Calculated properties

Calculations on ordered Cs₀.₅Rb₀.₅LiSnS₂ (Cm) with MACE-MPA-0 (machine-learned potential) yield a frequency of the lowest Γ-point optical mode (negative values denote imaginary frequencies) of 22.85 1/cm.
With DFT (r2SCAN), we obtain for ordered Rb₀.₅Li₀.₅O₃ (C2/m) an average of the 14 shortest interatomic distances from the Li site of 2.724 Å.
Calculations on ordered YZrGe₀.₅Si₀.₅ (P4mm) with DFT (PBEsol) yield a frequency of the lowest Γ-point optical mode (negative values denote imaginary frequencies) of 105.3 1/cm, a phonon resistivity ρ_ph perpendicular to c at T = 300 K of 46.15 uOhm cm, a phonon resistivity ρ_ph parallel to c at T = 300 K of 103.1 uOhm cm, an electron-phonon coupling strength λ of 0.455 and an electron mean free path λ (300 K) of 3.213 nm.
With TASK, we obtain for In₃LiAs₂Te₂ (P4̄m2) a directional harmonic mean hole mass ⟨1/m_h*⟩⁻¹ of 0.295 m_0.
Calculations on Ir₃Co₂Ti₃ (P6̄2m) (-1.2% uniaxial strain parallel to [0001]) with CHGNet 0.3.0 (machine-learned potential) yield a volume of 14.0 Å³/atom.
With HSE06+D3(BJ), we obtain for PtSnTiS₆ (R3) (under 8 GPa pressure) a theoretical band-gap energy of 0.45 eV.
Calculations on BaSbAsO₆ (P312) (under 8 GPa pressure) with hybrid DFT (HSE06) yield a theoretical minimum vertical band gap of 5.599 eV.
Calculations on InGaPAs (P3m1) (+0.8% biaxial strain in the (10-10) plane) with PET-OMAD-S (machine-learned potential) yield a volume of 24.3 Å³/atom.
With DFT-LDA, we obtain for KMgAgTe2 (I-4m2) a formation energy per atom of -0.75 eV/atom.
Calculations on WScMgCaO₆ (Cm) with SevenNet-0 (machine-learned potential) yield a frequency of the lowest Γ-point optical mode (negative values denote imaginary frequencies) of 104.4 1/cm.
Calculations on Ag₂Pt₃ (P3̄m1) with hybrid DFT (HSE06) yield a near-Fermi-level density of states (DOS, window half-width ≈ 0.2 eV) of 0.469 states/eV per atom.
Calculations on B₂NP (I4̄2d) (+1% uniaxial strain parallel to [100]) with GFN1-xTB (tight binding) yield a strain energy of 1.081 meV/atom and a longitudinal stress in uniaxial tension (+) or compression (−) of 3.998 GPa.
With DFT (PBEsol), we obtain for Mg₂RbBO₃Br₂ (R32) a volume of 24.0 Å³/atom.
Calculations on zinc-blende SiGe (F-43m) with AFQMC yield a volume of 21.1 Å³/atom.
With PET-OMat-S (machine-learned potential), we obtain for Al₃B₂P₅ (Imm2) a volume of 16.8 Å³/atom.
With DFT (PBEsol), we obtain for GaPt₇ (Fm3̄m) a formation energy per atom of -0.22 eV/atom.
Calculations on ordered In₀.₇₅Ga₀.₂₅P (R3m) with LAK (remark: doubtful: it includes the strain energy of another functional's geometry) yield a formation energy per atom of -0.46 eV/atom.
Calculations on Mn₂GeS₄ (I4̄2m) with DFT (r2SCAN) (remark: doubtful: it relaxed to a cell whose proportions differ from the given one's by over 8%) yield a formation energy per atom of -0.84 eV/atom.
With RPA@r2SCAN, we obtain for CuPtPd₂ (P4/mmm) a formation energy per atom of -0.07 eV/atom.
With DFT (r2SCAN), we obtain for ordered Cd₀.₂Hg₀.₄Zn₀.₄Te (I4̄m2) an electron effective mass of 0.05 m_0.
Calculations on V₂HfS₂Se₄ (P3m1) with rVV10 yield a volume of 21.6 Å³/atom.
With PET-MAD-S 1.6 (machine-learned potential), we obtain for PtLaSb (P3m1) (remark: doubtful) a frequency of the lowest Γ-point optical mode (negative values denote imaginary frequencies) of 35.26 1/cm.
With HSE03, we obtain for ordered HfSn₀.₅Ge₀.₅O₄ (Cmm2) a theoretical minimum vertical band gap of 4.045 eV.
With DFT (PBEsol), we obtain for V₃Ta₂ (Fmmm) (under 12 GPa pressure) a volume of 14.1 Å³/atom.